A surface Ta atom (bonded to 5 N, and to Si of the adsorbate; 0.6 Å below the adsorbate-free surface's top heavy atom) beside reacted SiMe3Cl (split into C3H9Si (on Ta) and Cl (on Ta)) on distorted cubic TaN(100) without adsorbates (adsorbed at a surface density of 0.65 × 10¹⁴ per cm²) was studied in r²SCAN ΔSCF on r²SCAN+rVV10 geometries (remark: its lab check passed, but had no case like this; the thin slab distorts; the surface is metastable, as it has a lower form; the slab is probably too thin, so it may be 0.4 eV off; other products may be lower), where its Ta 4f7/2 binding energy shift relative to the substrate peak equals -0.33 eV, its initial-state term of ΔE_B(Ta 4f7/2) relative to the substrate line equals -0.45 eV and its Ta 4f7/2 core-level shift from the substrate line (final-state part only) equals 0.12 eV.